We ran PBEsol on a (101)-oriented tetragonal MgPd5Ag4 surface in No. 123 (d_slab = 9.3 Å) and found that its calculated band gap is 0.00 eV.
We ran r²SCAN on hexagonal Mg3YSc3 in No. 176 and found that its calculated band gap is 0.00 eV.
When a (101)-oriented tetragonal YNi2Zn4 surface in No. 139 (d_slab = 11.7 Å) is calculated with HISS, the calculated band gap is 0.00 eV.
Experiment gives bulk Rh2O3 (I, R-3c) a band gap of 1.4 eV. We ran HSE12 on a (010)-oriented surface of Rh2O3(II) (d_slab = 7.7 Å) and found that its calculated band gap is 1.13 eV.
We ran LDA on a (001)-oriented tetragonal MgCo4Ge6 surface in No. 121 (d_slab = 4.3 Å) and found that its calculated band gap is 0.00 eV.
We ran HSE12s on trigonal Mg6PtAg2 in No. 164 and found that its calculated band gap is 0.00 eV.
When YTaGe in P4/nmm is calculated with HSE06, the calculated band gap is 0.00 eV.
We ran HISS on a (001)-oriented orthorhombic MgRh2Si surface in No. 63 (d_slab = 7.0 Å) and found that its calculated band gap is 0.00 eV.
When La2Y3PdPt in P-1 is calculated with vdW-DF-cx, the calculated band gap is 0.00 eV.
We ran HISS on a (11-20)-oriented rhombohedral MgLuAlO4 surface in No. 160 (d_slab = 6.7 Å) and found that its calculated band gap is 5.68 eV.
When a (110)-oriented cubic Ti2MoPd surface in No. 225 (d_slab = 8.8 Å) is calculated with r²SCAN, the calculated band gap is 0.00 eV.
We ran r²SCAN+SOC on the (0001) surface of Rh2Pt in P-3m1 (19.9 Å film) and found that its calculated band gap is 0.00 eV.
Experimentally, Ga0.8Al0.2As (alloy, F-43m) has a band gap of 1.7 eV (film, host layers of quantum well solar cell). When a (100)-oriented orthorhombic ordered Ga0.8Al0.2As surface in No. 44 (d_slab = 6.0 Å) is calculated with PBEsol, the calculated band gap is 0.19 eV.
We ran HSE06 on tetragonal WRh2 in No. 141 and found that its calculated band gap is 0.00 eV.
When the (010) surface of Ga5PAs3Sb in Cm (4.0 Å film) is calculated with HSE06, the calculated band gap is 2.17 eV.
We ran PBEsol+D3(BJ) on the (100) surface of SrBe2N2 in I4/mcm (11.2 Å film) and found that its calculated band gap is 1.75 eV.